First-principles data

At the RPBE level, Si diffusion along the Σ5 (001) twist grain boundary in bcc Mo (remark: the same calculation in r2SCAN missed its lab check) shows a migration energy of the Si–vacancy pair on Mo sites along [310] of 1.25 eV, a migration energy of the Si–vacancy pair on Mo sites along [$\bar{1}$30] of 1.25 eV, a barrier to silicon migration by an interstitial or interstitialcy mechanism along [310] of 1.43 eV and a barrier to silicon migration by an interstitial or interstitialcy mechanism along [$\bar{1}$30] of 1.43 eV.
At the r2SCAN level, Si$_\text{i}$–Sb$_\text{Si}$ in Si (overall spin moment 0 μB when the defect charge is +3, 1 μB when it is +2, metastable arrangement when it is +2) (remark: the pair isn't bound at some charges; the carrier changes its orbital on the way; such barriers missed their lab check, and real ones can be far lower) shows an E$_b$ (Marcus), electron capture, q = +3 of 0.22 eV, a classical hole capture barrier at charge +2 from the configuration coordinate diagram of 0.06 eV and a nonradiative hole capture barrier in the Marcus approximation, charge state +2 before capture of 0.05 eV.
At the dielectric-dependent r2SCAN hybrid on r2SCAN geometries level, O on N's site at the threading screw (c-type) dislocation in AlN (P63mc) (Burgers vector [0001], line along [0001], lowest core structure found, one defect per 10.0 Å of line) (remark: the same calculation in r2SCAN missed its lab check in Si) shows a defect–dislocation interaction energy at defect charge q = +1, with attraction counted as positive of 1.70 eV.
At the r2SCAN level, the point defect P$_\text{O}$ in β-Ga$_2$O$_3$ (C2/m, No. 12) (3-fold Ga-coordinated O site, mean distance 1.91 Å, total magnetic moment 1 μB for q = 0 and 0 μB for q = -1) (remark: one charge is never the lowest (negative U)) shows an offset ΔQ of the potential energy curve minima for charge states 0 and -1 of 3.17 amu^½ Å and a largest atomic displacement between the 0 and -1 charge states of 0.24 Å.